Calculated properties

- SrSnF6 in Fm-3m: HSE calculated minimum vertical band gap 8.040 eV